First-principles data

crystal, space group, theory, volume per atom [A^3/atom]
AgSeF6, P312, r2SCAN, 14.8
filled skutterudite BaCo4Sb12, -, r2SCAN, 23.0
CaCo2GeN, Cmcm, r2SCAN, 13.5
monoclinic MnGa2Br4Cl4, C2/m, r2SCAN+U+rVV10, 28.7
Sr2PdBr, P21/m, r2SCAN+rVV10, 30.3
V5Ru6As, Immm, r2SCAN, 13.4
K2Pt(NO2)4Br2, P21/c, r2SCAN, 16.9
tetragonal Co2ZnAl, P4/mmm, r2SCAN, 11.6
Y4SbAs3, Cmmm, r2SCAN+rVV10, 25.7
monoclinic C7H5BrN2, P2_1/c, r2SCAN+rVV10, 10.8
trigonal CsPa(AsO4)2, P-3m1, r2SCAN, 20.7
tetragonal ordered LaPt2Sn0.5Si1.5, P-4m2, r2SCAN, 19.4